Simulation summary

A neutral C vacancy (site 7 of 8) in HfSi₇C₈ in #6 (32-atom cell) was studied in HSE06, where its calculated gap between the highest occupied and lowest unoccupied levels equals 0.000 eV.
Within PBEsol, a neutral Ge vacancy (site 8 of 8) in SiGe₂ in #156 (36-atom cell) is found to have a calculated gap between the highest occupied and lowest unoccupied levels of 0.000 eV.
A neutral Ge interstitial in Ge5Si in Cm (under +1% of biaxial strain in the (001) plane, 30-atom cell) was studied in PBEsol, where its calculated gap between the highest occupied and lowest unoccupied levels equals 0.000 eV and its calculated widest band gap in the vicinity of the Fermi level equals 0.274 eV.
Al on the Hg site (site 3 of 3) in Cd₂Hg₃Te₅ in #160 (16.7% Al) was studied in revPBE+D3(BJ), where its calculated gap between the highest occupied and lowest unoccupied levels equals 0.000 eV.
Sn on the In site in InGaPAs in #25 (25% Sn) was studied in PBE+D3(BJ), where its calculated gap between the highest occupied and lowest unoccupied levels equals 0.000 eV.
Within GFN1-xTB (tight binding), Ge₃Si in #8 is found to have a calculated gap between the highest occupied and lowest unoccupied levels of 0.178 eV.
Within PBE+D3(BJ), CdHgSSe in #160 is found to have a calculated gap between the highest occupied and lowest unoccupied levels of 0.000 eV.
A neutral As antisite on the B site (site 9 of 9) in B₁₂P₆As₃BiSb₂ in #6 (24-atom cell) was studied in GFN1-xTB (tight binding), where its calculated gap between the highest occupied and lowest unoccupied levels equals 0.099 eV.